compound; space group; case; theory; remark; DFT-HSE06 adsorption energy of atomic hydrogen [eV]
ZrReSi; P6̄2m, no. 189; (112̄1) facet; the study of adsorption in HSE06 (starting from r2SCAN's structures); on one of two sides that nearly tie; -1.489